DFT results

When diffusion of molybdenum in bulk ruthenium is calculated with RPBE (remark: the same calculation in r2SCAN missed its lab check), the activation energy including any defect formation is 4.90 eV.